Simulation summary

Task: estimate the DFT-PBEsol result for the (001) surface of rutile VO2 in P42/mnm (5.6 Å film).
Answer: surface formation energy 1.2 J/m^2